Simulation summary

1. Cs2AgAlBr6 in Fm-3m: HSE06 magnetic moment 0.0 μ_B/atom
2. orthorhombic CsB3Se5 in #19: an independent-particle absorption spectrum (r2SCAN+rVV10, shifted to HSE06's gap) static birefringence Δn (IPA) 0.227, variation of the optical absorption onset with polarisation 0.08 eV, zero-frequency IPA refractive index n(0) 2.21, ion-clamped dielectric constant within the independent-particle approximation (IPA) 4.87, calculated absorption onset relative to the band gap 0.38 eV
3. 4H-silicon carbide, temperature: 300, grain: 20: r²SCAN lattice thermal conductivity along [001] at room temperature obtained by solving the BTE with r2SCAN force constants 341.56 W/(m·K) [experimental value: thermal conductivity = 345 W/(m K) (4H, single crystal, along c, 300 K, semi-insulating)]
4. trigonal Ti8N7 in #164: r²SCAN calculated density 5.31 g/cm^3, energy relative to competing phases 27 meV atom⁻¹, atomization energy per atom 6.58 eV atom⁻¹, N(E_F) 0.41 per eV per atom
5. orthorhombic SrLu2O4 (strontium lutetium oxide) in #63: r²SCAN calculated band gap 3.5 eV
6. tetragonal LiMg2In3 in #123, spin-orbit: if heavy: r²SCAN r2SCAN resistivity of a square wire of width 8 nm at room temperature, including any spin-orbit correction 11.9 uOhm cm
7. cubic MgIn in #227, (1 1 0) facet: r²SCAN WF 3.7 eV
8. rhombohedral Co4PtGa5 in #166, (10-14) facet: r²SCAN specific surface energy 1.6 J/m²